At the transition-state theory on ωB97M-V//r²SCAN+rVV10 with a CCSD(T) cluster correction level, the reaction GeH4(g) + Cl* → H* + GeH3Cl(g) (exchange with a surface group; the two bonds swap partners) at a surface Si atom on Cl-covered Si(110) (1.25 nm² cell) (remark: not checked against measurements; includes the strain of a crowded layer) shows a log10 r (r in s⁻¹ per free site), from the gas phase at 1 Torr and 400 °C of -15.5, a log10 r (r in s⁻¹ per free site), from the gas phase at 1 Torr and 600 °C of -11.3, a log10 r (r in s⁻¹ per free site), from the gas phase at 1 Torr and 800 °C of -8.7, a log10 r (r in s⁻¹ per free site), from the gas phase at 1 Torr and 1000 °C of -6.8 and a log10 of the surface reaction rate constant in s⁻¹, starting from the adsorbed state, at 400 °C of -8.2.
At the r²SCAN+rVV10 level, a surface O atom (bonded to H and 2 Al, and to Ga of the adsorbate; donating 2 H bonds to O; level with the adsorbate-free surface's top heavy atom) beside intact adsorbed GaF3 on hydroxylated α-Al2O3 (0001) facet with bridge-bonded OH at a surface concentration of 15.3/nm² (at a coverage of 0.73/nm²) shows an O–H bond length of 0.99 Å, a smallest bonded O–Al distance of 1.91 Å, a longest O–Al bond of 2.12 Å, an O–Ga(ads) bond length of 1.88 Å and a H-to-acceptor separation in the shortest hydrogen bond donated to oxygen of 1.97 Å.
At the HSE06 on r²SCAN geometries level, an In atom (neighbours O at 2.08, 2.09, 2.12, 2.16 and 2.18 Å; nearest metal Zn at 2.94 Å; 5.31 Å from the defect) at an O vacancy (charge +1; the missing O was bonded to 3 In and 1 Zn; nearest metals In at 1.9 Å, Zn at 2.2 Å, In at 2.5 Å, In at 2.8 Å and In at 2.9 Å) in amorphous InGaZnO4 of low density (5.53 g/cm³) (remark: a learned potential made the glass; this form is never the stable one in HSE06) shows a s-like net spin within the atom's PAW radius of 0.005 electrons, a p-orbital spin population in the atom's PAW sphere of 0.003 electrons and a spin-up minus spin-down d occupation in the atom's PAW sphere of 0.001 electrons.
According to r²SCAN+rVV10, Si2Cl6 adsorbed on the clean m-HfO2(-111) surface (coverage 0.76 per nm², reacted: split into Si2Cl4 (on Hf and O) and 2 × Cl (on Hf), 2 Si-Cl bonds opened) (remark: not checked against measurements; other products may be lower) has a reactive chemisorption energy, gas-phase reference (negative = exothermic) of -4.22 eV.
According to HSE06 on r²SCAN+rVV10 geometries, wurtzite-structure AlN with 4.17% of its cation sites occupied by B ((0001) film, -2% biaxial strain, Al46B2N48 SQS cell, homogeneous polarization switching via the h-BN-like structure) has a calculated bandgap (at the transition state) of 5.05 eV.
According to PBEsol on HSE06 geometries, Ti on Si's site next to a vacancy of C in 4H-SiC (P63mc) (4H polytype, charge -1, spin 1/2, on the hexagonal site of C and the quasi-cubic site of Si, about Cs symmetry, nucleus: Ti with 3 C at 2.07 to 2.19 Å and 1 Si at 2.63 Å, part of the defect and with the most spin) has a site spin magnetisation (Voronoi-cell integration) of 0.279 electrons.
At the ωB97X-D3(BJ) level, gaseous GaMe(OAc)⁻ (singlet, anion of: (acetato)(methyl)gallium) shows a q_Hirshfeld(Ga) of -0.06 e, a Hirshfeld fragment charge of the CH3 ligand of -0.37 e and a Hirshfeld charge on the acetato ligand of -0.57 e.
At the B2GP-PLYP-D3(BJ)//ωB97X-D3(BJ) level, the gas-phase dissociative ionization e⁻ + SiCl3(dmae) → SiCl3⁺ + dmae + 2 e⁻ (dmae: 2-dimethylaminoethoxo) (remark: not checked against measurements) shows a reaction threshold energy from thermochemistry at 0 K of 12.98 eV.
At the harmonic transition-state theory on optB88-vdW//rev-vdW-DF2 level, the reaction CH2NH2* → CH2* + NH2* on Mo(111) (remark: the same calculation in rev-vdW-DF2 missed its lab check on barriers) shows a log10 of the forward rate coefficient in s⁻¹ at 200 °C of 5.8, a log10 of the forward rate coefficient in s⁻¹ at 300 °C of 7.2, a log10 of the forward rate coefficient in s⁻¹ at 400 °C of 8.2 and a log10 of the backward rate constant in site⁻¹ s⁻¹ at 300 °C and unit coverages of -1.4.
According to harmonic transition-state theory on rev-vdW-DF2, the reaction Si3H8* → SiH3SiH2SiH2* + H* on Si-terminated C54-TiSi2(111) precovered with 10.3 Cl per nm² (1.36 nm² cell) (remark: this method missed its lab check on clean surfaces' barriers; the layer has a lower arrangement that the search missed; the surface itself rearranges; counts from the reactant's rearranged layer; the top may be too high, as its layer is in a higher form than the reactant's; may include a further rebuilding of the surface) has a common logarithm of the reaction probability per surface collision from the gas phase at 300 °C, layer blocking not included of -18.2.
At the harmonic transition-state theory on optB88-vdW//rev-vdW-DF2 level, AlClF2* → AlF2* + Cl* on the Al-terminated Al3Ti(110) surface (remark: the same calculation in rev-vdW-DF2 missed its lab check on barriers) shows a log10 of the forward rate coefficient in s⁻¹ at 200 °C of 8.1, a log10 of the forward rate coefficient in s⁻¹ at 300 °C of 8.9, a log10 of the forward rate coefficient in s⁻¹ at 400 °C of 9.5, a log10 of the backward rate constant in site⁻¹ s⁻¹ at 300 °C and unit coverages of 12.2 and a log10 of the reactive sticking coefficient at 300 °C of 0.0.
At the a mean-field microkinetic model on optB88-vdW//rev-vdW-DF2 (worse than guessing on published processes) level, a thermal ALD CoAl film deposited by pulsing Co(Me-amd)2 first, AlCl3 second and H2 third onto CoAl(110) terminated by both Al and Co (doses: 10 Pa for 2 s then 100 Pa for 10 s then 100 Pa for 10 s, with 5 s purges, Me-amd: N,N'-dimethylacetamidinate) (remark: this model missed its lab check; the model has no sink for the precursor's carbon, so any that stays limits growth; self-limited growth, off the film's composition, with solid C favoured) shows a net Al loading per cycle at T = 100 °C of 0.00 atoms/nm², a net Co loading per cycle at T = 100 °C of 0.26 atoms/nm², a net Al loading per cycle at T = 200 °C of 0.00 atoms/nm² and a net Co loading per cycle at T = 200 °C of 0.21 atoms/nm².
According to r2SCAN, a Ga atom (bonded to 4 O; 3.57 Å from the defect) at interstitial H (charge -1; as H on metal; nearest metals Zn at 1.6 Å, Ga at 2.2 Å, Ga at 2.4 Å, Ga at 2.9 Å and Ga at 3.0 Å) in amorphous oxide of Ga and Zn in the atomic ratio 1:1 (remark: not checked against measurements; a learned potential made the glass; usually not the lowest form at this charge; without the cell's charged background, about 0.2 eV higher per unit of positive charge; with the core hole its sign may differ) has an initial-state contribution to the Ga 1s binding energy shift from the average over Ga atoms in the defect-free film of -0.30 eV and an initial-state gallium 1s core-electron binding energy minus that of the same atom without the defect of 0.09 eV.
According to HISS, Mg-on-In substitutional defect near the amorphous HfO2/amorphous In2O3 heterointerface (3.0 Å deep in a-In2O3, measured from interface 1) (remark: one site in one model; includes a wider rearrangement of the stack; the same calculation in HSE06 missed its lab check) has a defect level (+1/-1) above E_V of a-In2O3 of 1.77 eV.
According to transition-state theory on optB88-vdW//r²SCAN+rVV10, the reaction MoCl5 → MoCl4* + Cl* at a full inhibitor layer of benzotriazole (bound by benzotriazole → C6H4N3* + ½ H2; 5.0 per nm²) on clean TiN(100) (supercell area 1.78 nm², p_gas = 10 Pa) (remark: not checked against measurements; from a constrained structure, not a true saddle; with estimated vibrations) has a log10 of the reactive sticking coefficient at 400 °C of -34.6.
At the ωB97M-V/C-PCM//B3LYP-D4 level, the aqueous oxidation of the Ge-H bond of Ge(OH)3-H by peracetic acid (3 further explicit waters, etchant at 1 mol/L, multistep oxidation) (remark: this method missed its lab check; the change with temperature is unreliable; B3LYP-D4 and ωB97M-V disagree, so the saddle may be misplaced; probably too high, as this functional overestimates saddles with a long O-O bond; ωB97M-V's barriers for Ge and SiGe are far above those from measured etch rates) shows a lg(k/s⁻¹) per bond from Eyring theory at 80 °C and c(etchant) = 1 mol/L of -9.2.
At the PBE0-D3(BJ)//ωB97X-D3(BJ) level, gaseous NiOCl⁻ (triplet, anion of: chlorooxonickel) (remark: the singlet is spin-contaminated, so the true gap is probably about twice this) shows a S–T gap E_singlet − E_triplet (without ZPVE) of 0.46 eV.
According to HSE06, a near-interface O vacancy in SiO2/4H-SiC(11-20) (z = 0.6 Å into a-SiO2 (z = 0 at interface 2), bonding neighbors: 1 C, 1 Si) (remark: one site in one model) has a net spin moment, q = +1 of 1 μB, a minimum C-Si distance across the vacancy (q = +1) of 3.67 Å and a peak single-atom spin from Hirshfeld population analysis, on C, in the +1 charge state of 0.60 μB.
At the ωB97M-V//ωB97X-D3(BJ) level, the gas-phase dissociation AsF5⁺ (in loosely held pieces) → AsF4⁺ + F (remark: not checked against measurements) shows an energy change on dissociation at 0 K of 0.15 eV.
At the r²SCAN+rVV10 level, a free-standing (001) slab of polar orthorhombic (Pca21) Hf0.5Zr0.5O2 with 3 cation layers (spontaneous polarization along c, Hf/Zr/Hf/Zr plane sequence, 2 H2O/26 Å² adsorbed on each face, 1 H⁺/26 Å² shifted from the + face to the − face) (remark: not checked against measurements) shows a surface energy γ (mean of both faces, relative to the crystal and free H2O at 0 K) of -0.19 J/m², an E − E_ref (ref.: bulk monoclinic P21/c with isolated H2O at 0 K) of -63.6 meV per cation, a bulk energy of the parent phase with respect to monoclinic P21/c bulk of 39.3 meV per cation and an E_ads(H2O) per cell vs. the bare slab (negative = favourable) of -9.019 eV.
According to ωB97X-D3(BJ), gaseous CF2ClBr⁻ (doublet, anion of: bromochlorodifluoromethane) has a q_Hirshfeld(C) of 0.03 e, a partial charge per F atom (Hirshfeld) of -0.12 e, a q_Hirshfeld(Cl) of -0.17 e, a q_Hirshfeld(Br) of -0.63 e, a C Hirshfeld spin population of 0.47 and a Hirshfeld ρ_s per F atom of 0.05.
According to HSE06 on r²SCAN geometries, an In atom (neighbours O at 2.01, 2.08, 2.27 and 2.28 Å; H at 1.87 Å; nearest metal Zn at 2.99 Å; 1.87 Å from the defect) at an O vacancy holding one H (charge +1; as H on metal; the missing O was bonded to 4 In; nearest metals In at 2.1 Å, In at 2.2 Å, In at 2.2 Å, In at 2.4 Å and Zn at 3.5 Å) in amorphous oxide of In and Zn in the atomic ratio 1:1 (remark: such values missed their lab check, which had only other elements; a learned potential made the glass; the sign means little, as η is near 1) has a ¹¹⁵In quadrupole coupling C_Q (eQV_zz/h) of -254 MHz and a η_Q of 0.90.
At the r2SCAN level, an extra Na atom in fluorosilicate glass (SiOF) with 7% F (in charge state +1, E_F = (E_VBM + E_CBM)/2, averaged over the most favourable site per cell) (remark: not checked against measurements; the glass is a bond-switching model) shows a solution energy with bulk sodium as the reference state of -1.91 eV and a dissolution energy with respect to a free Na atom of -2.99 eV.
At the r2SCAN level, an interstitial O2 molecule in amorphous In-Ga-Zn oxide (In:Ga:Zn = 5:1:3) (charge -1, as a superoxide ion, with O bonded to Zn at 2.13 Å, and O bonded to Zn at 2.02 Å) (remark: a learned potential made the glass; in a larger cell the conduction band may take its electrons) shows a bond distance R_O–O of 1.332 Å, a largest harmonic vibrational wavenumber with only the defect atoms free to move of 1143 cm⁻¹ and a mean Bader charge on those oxygen atoms of -0.42 e.